{"formula": "non-crystalline In-Ga oxide of metal composition In:Ga = 2:1", "case": "O atom (of a hydroxyl; neighbours In at 2.09 Å (which has 5 O), In at 2.14 Å (6 O), In at 2.55 Å (6 O); H at 0.992 Å; 0.99 Å from the defect) at interstitial H (charge +1; as a hydroxyl; nearest metals In at 2.5 Å, In at 2.5 Å, In at 2.8 Å, In at 3.0 Å and In at 3.1 Å)", "xc": "r2SCAN ΔSCF", "remark": "a learned potential made the glass; without the cell's charged background, about 0.2 eV higher per unit of positive charge", "core-level O 1s binding-energy shift (relative to its element's mean in the defect-free film) [eV]": 1.57}
{"formula": "monoclinic HfO2", "sg": "P21/c", "case": "Si on Hf's site next to interstitial Li, charge 0, spin 1/2, about C1 symmetry, nucleus: O with 1 Li at 2.04 Å and 3 Hf at 2.10 to 2.15 Å, 2.87 Å from the atom with the most spin", "xc": "r2SCAN on HSE06 geometries", "remark": "this charge is never the stable one", "quadrupole coupling eQVzz/h of ¹⁷O [MHz]": 1.28, "net spin on the atom (in its Voronoi cell) [electrons]": 0.041}
{"formula": "amorphous oxide with a metal composition of In:Ga:Zn = 3:2:1", "case": "In atom (bonded to 5 O; 3.18 Å from the defect) at an O vacancy with two H 2.1 and 4.1 Å away (charge +2; as one H on metal and a hydroxyl; the missing O was bonded to 1 In and 2 Ga; the metals nearest to the vacant site are Ga at 2.4 Å, In at 2.5 Å, Ga at 2.6 Å, In at 3.2 Å and In at 3.3 Å)", "xc": "HSE06 on r2SCAN geometries", "remark": "such values missed their lab check, which had only other elements; a learned potential made the glass", "quadrupole coupling C_Q of ¹¹⁵In [MHz]": 120}
{"formula": "F-decorated α-quartz SiO2(0001), 9.7 F per nm²", "case": "etch step (*O)2SiF2 + CF3(g) → (*O)SiF2(CF3) + *O• (CF3• breaking the Si-O back bond, from the Si side), 1.44 nm² cell", "xc": "transition-state theory on r2SCAN+rVV10", "remark": "this method missed its lab check on barriers; semilocal DFT tends to lower or remove radicals' barriers", "log10 of the rate of crossing the barrier in s⁻¹ (from the gas at 1 Torr, per free site, 25 °C)": -42.3, "log10 of the rate of crossing the barrier in s⁻¹ (from the gas at 1 Torr, per free site, 250 °C)": -23.6, "log10 of the rate of crossing the barrier in s⁻¹ (from the gas at 1 Torr, per free site, 600 °C)": -13.4, "log10 of the rate constant of crossing the barrier in s⁻¹ (from the adsorbed state, 25 °C)": -35.0, "log10 of the rate constant of crossing the barrier in s⁻¹ (from the adsorbed state, 250 °C)": -15.2}
{"formula": "α-Al2O3 (0001), clean surface", "case": "ligand transfer O* + COF2 → O-COF* + F*, which hands F to a top Al atom (originally bonded to 3 O), 1.37 nm² cell", "xc": "r2SCAN+rVV10", "zero-point correction to the adsorption energy before reaction [eV]": 0.05, "zero-point correction to the reaction energy (from the separated reactants to the product) [eV]": 0.04}
{"formula": "cubic calcium difluoride", "case": "substitutional Rh on the Ca site, with the pure elements as reservoirs", "xc": "rev-vdW-DF2 with HSE06 band edges", "remark": "not checked against measurements", "formation energy with Fermi level in mid gap [eV]": 9.39, "most stable charge with Fermi level in mid gap [e]": 0.00}
{"formula": "wurtzite beryllium monoxide", "sg": "P63mc, no. 186", "case": "H at an interstitial site, net spin 1 μB at charge 0 and 0 μB at charge -1", "xc": "DD-r2SCAN", "remark": "one charge is never the lowest (negative U)", "transition level above valence band (0/-1) [eV]": 5.99, "transition level below conduction band (0/-1) [eV]": 5.72}
{"formula": "HF2⁻-mediated Si–N bond breaking in the Si(OH)3-NH2 cluster model of silicon nitride in water", "case": "4 further explicit waters, etchant at 1 mol/L, associative path", "xc": "PBE0-D3(BJ)/SMD//B3LYP-D4", "remark": "this method missed its lab check; the change with temperature is unreliable; ωB97M-V's Si-N barriers are far below those from measured etch rates", "log10 of the Eyring rate per bond in s⁻¹ (80 °C, 1 mol/L of etchant)": 7.8}
{"formula": "Cl_O in low-density a-InGaZnO4 (5.53 g/cm³)", "case": "at an O site originally bonded to Zn at 2.07 Å, In at 2.09 Å, In at 2.15 Å, Zn at 2.17 Å", "xc": "DD-PBE0", "remark": "a learned potential made the glass; not checked against measurements; one site in one model; one of its charges may have a lower form; includes a lasting rearrangement of the glass", "transition level below conduction band (+1/-1) [eV]": -0.03}
{"formula": "amorphous In-Ga oxide (In:Ga = 1:2)", "case": "Ga atom (bonded to 4 O; 2.45 Å from the defect) at interstitial H (charge -1; as a hydroxyl; nearest metals Ga at 2.3 Å, Ga at 2.5 Å, Ga at 2.5 Å, Ga at 2.6 Å and In at 3.0 Å)", "xc": "r2SCAN meta-GGA", "remark": "not checked against measurements; a learned potential made the glass; metals trap two of the electrons, and in HSE06 such forms are almost never as stable as charge +1; includes a lasting rearrangement of the glass; without the cell's charged background, about 0.2 eV higher per unit of positive charge; with the core hole its sign may differ", "initial-state Ga 1s binding-energy shift (relative to its element's mean in the defect-free film) [eV]": -0.20, "initial-state Ga 1s binding-energy shift (relative to the same atom without the defect) [eV]": 0.22}
{"formula": "Ge4SeS3", "sg": "P-1, no. 2", "case": "substitutional Te on the S site, an ordered alloy, on the 2i site with 3 Ge neighbours at a mean 2.43 Å", "xc": "HSE06 hybrid DFT", "only stable charge [e]": 0.00}
{"formula": "first intermediate in the aqueous cleavage of the Ge-O bond of Ge(OH)3-OGe(OH)3 (a cluster model of GeO2) by F⁻", "case": "4 further explicit waters, etchant at 1 mol/L, associative path; at this point: adduct", "xc": "B3LYP-D4/C-PCM", "Ge-O distance (bond to the leaving group) [Å]": 1.847, "Ge-F distance (new bond) [Å]": 1.891, "angle between the new bond and the bond to the leaving group [degrees]": 178}